Pb3BeSSe3 (Cm)
functional: PBEsol
Debye temperature from elastic wave velocities: 146.1 K
hole conductivity effective mass (directional harmonic mean): 0.537 m0

BeMg2SSe2 (Imm2)
functional: r2SCAN
Debye temperature from elastic wave velocities: 337.0 K

K2GaH5 (P4/mmm)
functional: PBEsol
Debye temperature from elastic wave velocities: 358.5 K

Y3Pt3Sn (Cmcm)
functional: PBEsol
Debye temperature from elastic wave velocities: 183.0 K